With r2SCAN+rVV10, we obtain for wurtzite AlN alloyed with Nd at 16.7% of the cation sites (0 GPa, Al40Nd8N48 quasirandom supercell, single configuration) an open-circuit longitudinal sound velocity along the c axis of 8.72 km/s.

Calculations on the reaction Ru(tmm)(CO)3* + O* → Ru(CH2C(CH)CH2)(CO)3* + OH* on Ru(10-15) (tmm: trimethylenemethane) with RPBE//rev-vdW-DF2 (remark: a lower path, on which other bonds change too, may exist; only an estimate, as no saddle converged) yield an Ea relative to separately adsorbed reactants of 1.97 eV.

Calculations on a C atom (bonded to 3 H and C; 1.8 Å below the adsorbate-free surface's top heavy atom) of intact adsorbed Hf(MeCp)2Me(OMe) on dried a-SiO2 with strained, exposed Si atoms and 1.4 free OH groups per nm² (surface concentration Γ = 0.69 nm⁻²) with HSE06 ΔSCF on r2SCAN+rVV10 geometries (remark: not checked against measurements; one small patch, and a learned potential made the glass; the surface is metastable, as it has a lower form) yield a core-level C 1s binding-energy shift (relative to C bonded to 3 H and C in gaseous Hf(MeCp)2Me(OMe)) of -0.63 eV.

With PBEsol, we obtain for the band of the bend of OH bonded to two Hf (the higher in wavenumber of 2 such; one mode per cell) at the reacting site after the step O-H* + SiMe2(NMe2)2 → O-SiMe2(NMe2)* + HNMe2 on OH-covered monoclinic HfO2(-111) (2.3 terminal OH nm⁻², 2.3 bridging OH nm⁻²) (computational cell 1.3 nm² in area) (remark: not checked against measurements; the product may have lower forms) an infrared intensity I⊥ (per cell, field perpendicular to the surface plane) of 0.0 km/mol.

Calculations on an adlayer of dmap on Ni(111) (1.32 nm² cell, dmap: 1-dimethylamino-2-propoxide) with rev-vdW-DF2 (remark: not checked against measurements) yield a coverage-dependent average formation energy per adsorbate, θ = 0.8 nm⁻², relative to CH4, H2O, NH3 and H2 in the gas phase of 3.03 eV, a coverage-dependent average formation energy per adsorbate, θ = 1.5 nm⁻², relative to CH4, H2O, NH3 and H2 in the gas phase of 3.15 eV, a coverage-dependent average formation energy per adsorbate, θ = 2.3 nm⁻², relative to CH4, H2O, NH3 and H2 in the gas phase of 3.32 eV, a coverage-dependent average formation energy per adsorbate, θ = 3.0 nm⁻², relative to CH4, H2O, NH3 and H2 in the gas phase of 3.69 eV and a coverage-dependent average formation energy per adsorbate, θ = 3.8 nm⁻², relative to CH4, H2O, NH3 and H2 in the gas phase of 3.92 eV.

Calculations on a shorted KNbO3-based FeCAP (P4mm phase, (001) orientation) with Pd(001) electrodes (16 cation planes thick, ending in NbO2 below and KO above, fcc Pd strained to fit the film, abrupt single-domain model, polarized toward the top interface) with PBEsol with a finer k-mesh on r2SCAN+rVV10 geometries (remark: the same calculation in HSE06 missed its lab check; carriers spilled into the film in r2SCAN+rVV10, so barriers and fields reflect a pinned band edge, not the interface) yield an electron barrier height for polarization directed away from the interface of -0.12 eV, an electron SBH at the interface on the head side of the polarization vector of 0.31 eV, a φBp at the interface where P points from the electrode into the film of 1.67 eV and a hole Schottky barrier height with polarization pointing toward the interface of 1.24 eV.

Calculations on a C atom (in C5MoO5; bonded to O and Mo; one of 3 alike) of the adsorbed product of the step Mo(CO)6 → Mo(CO)5* + CO* on clean Cu(111) (surface concentration Γ = 1.14 nm⁻²) with r2SCAN ΔSCF on r2SCAN+rVV10 geometries (remark: not checked against measurements; the product may have lower forms) yield a C 1s core-level shift (work function of the adsorbate-free surface added) with respect to C bound to O and Mo in gaseous molybdenum hexacarbonyl of -2.52 eV, an initial-state part of the C 1s shift (relative to C bonded to O and Mo in gaseous hexacarbonylmolybdenum, after adding the adsorbate-free surface's work function) of 0.00 eV and a final-state (screening) part of the C 1s shift (relative to C bonded to O and Mo in gaseous hexacarbonylmolybdenum, after adding the adsorbate-free surface's work function) of -2.52 eV.

Calculations on a free-standing (111) film of 2 cation layers cut from monoclinic (P21/c) ZrO2 (in-plane lattice relaxed, with areas as cut, bare) with PBEsol on r2SCAN+rVV10 geometries (remark: not checked against measurements; the film left that phase as it relaxed, and what it became depends on the search) yield a surface excess energy per unit area relative to the parent crystal, averaged over both sides of 0.821 J m⁻², a total energy relative to the bulk m-phase (P21/c) of 633.0 meV per cation and a magnitude of the vacuum-level offset between the two faces of 0.00 eV.

With scalar-relativistic LDA, we obtain for the isolated neutral Ne–W diatomic system (lowest electronic state found, relative to the separated-atom limit) (remark: not checked against measurements) an interatomic potential at 0.25 Å of 7061.4 eV, an interatomic potential at 0.3 Å of 4533.6 eV, an interatomic potential at 0.35 Å of 3006.4 eV, an interatomic potential at 0.4 Å of 2074.2 eV, an interatomic potential at 0.45 Å of 1477.1 eV and an interatomic potential at 0.5 Å of 1073.0 eV.

With r2SCAN, we obtain for Mo_i in rutile (titanium dioxide) (remark: the spin is unsure; a lower state may be missing) an unpaired-electron count n_unp at a net charge of +6 of 0.0.

With HSE06 on r2SCAN geometries, we obtain for Pb dopant at an Si lattice site, 1/2⟨110⟩{001} Lomer edge dislocation, in silicon (space group Fd-3m) (Burgers vector 1/2⟨110⟩, line along ⟨110⟩, glide plane (001), core structure: 5/7 ring, one defect per 15.4 Å of line) (remark: not checked against measurements; the crystal between the cell's cores is strongly sheared) an equilibrium charge state q at the dislocation core for EF = E_VBM + Eg/2 of 0.00 e and a most stable charge state in the bulk with the Fermi level at mid-gap of 0.00 e.

With r2SCAN, we obtain for a substrate-free layer, 3.05 nm thick, parallel to the (110) plane of silver (space group Fm-3m) (21-layer slab) a separation of atomic planes 1 and 2 from the top after relaxation of 1.325 Å, a separation of atomic planes 2 and 3 from the top after relaxation of 1.512 Å and a separation of atomic planes 3 and 4 from the top after relaxation of 1.435 Å.

With PBE0-D3(BJ)//ωB97X-D3(BJ), we obtain for the reactant complex of the gas-phase protolysis AlF3 + HN(CH3)2 → Al(N(CH3)2)F2 + HF (singlet) (remark: not checked against measurements) a H(298 K) − ΣH(free reactants, 298 K) of -187.6 kJ/mol.

Calculations on SiClF* on Si-terminated TaSi2(10-12) with RPBE//rev-vdW-DF2 (remark: the same calculation in rev-vdW-DF2 missed its lab check) yield a formation energy referenced to gas-phase HF, SiH4, HCl and H2 of -1.82 eV.

With r2SCAN+rVV10//rev-vdW-DF2, we obtain for cyclo[CCHCHCHCHCH] adsorbed on Mo/Si-terminated tetragonal MoSi2(110) (remark: the same calculation in rev-vdW-DF2 missed its lab check) a formation energy relative to CH4(g) and H2(g) of 6.82 eV.

With HSE06, we obtain for P on Si's site next to a vacancy of N in beta-Si3N4 (space group P63/m) (charge +1, spin 1/2, on the N site with 3 Si at a mean 1.74 Å, about C1 symmetry, nucleus: N with 3 Si at 1.72 to 1.74 Å, 4.48 Å from the atom with the most spin) (remark: this charge is never the stable one) a site-projected net spin of p character (PAW sphere) of 0.040 electrons.